DFT results

According to HSEsol, a two-dimensional (2D) nanosheet of ZrTi2Sn2Se10 has an ionisation energy of 6.2 eV.